DFT results

We ran PBE+D3(BJ) on trigonal selenium [P3_121, trigonal] (+1% axial strain in the [11-20] direction) and found that its directional harmonic mean hole mass ⟨1/mh*⟩⁻¹ is 0.235 mₑ, its strain energy Es is 0.121 meV per atom and its uniaxial stress (+ tensile, − compressive) is 0.212 GPa. Measurements on unstrained Se (trigonal, P3121) find a hole mass of 1.4 m_e (density-of-states). We ran LDA on cubic cobalt antimony sulfide [P2_13, cubic] (-1.5% strain along [001], no Poisson relaxation) (remark: doubtful) and found that its directional harmonic mean hole mass ⟨1/mh*⟩⁻¹ is 0.527 mₑ. We ran PBE on monoclinic ordered Hf0.5Zr0.5GeO4 [Cm, monoclinic] and found that its directional harmonic mean hole mass ⟨1/mh*⟩⁻¹ is 3.412 mₑ. We ran PBEsol on tetragonal Cs2LiBiBr6 [P4/mmm, tetragonal] and found that its directional harmonic mean hole mass ⟨1/mh*⟩⁻¹ is 1.541 mₑ. We ran vdW-DF-C09 on monoclinic Ta3VO10 [Pm, monoclinic] and found that its directional harmonic mean hole mass ⟨1/mh*⟩⁻¹ is 2.920 mₑ. We ran PBE on NiBrI [R3m] and found that its directional harmonic mean hole mass ⟨1/mh*⟩⁻¹ is 0.698 mₑ and its maximum spin magnetic moment on a single atom is 1.258 μB. When rhombohedral LiAg3H4F8 [R-3m, rhombohedral] (under 1.5 GPa) is calculated with LDA (remark: doubtful), the directional harmonic mean hole mass ⟨1/mh*⟩⁻¹ is 7.752 mₑ. We ran WC on monoclinic ordered Ta0.5Nb0.5VO5 [Pm, monoclinic] (-0.5% biaxial strain parallel to (100)) and found that its directional harmonic mean hole mass ⟨1/mh*⟩⁻¹ is 3.823 mₑ.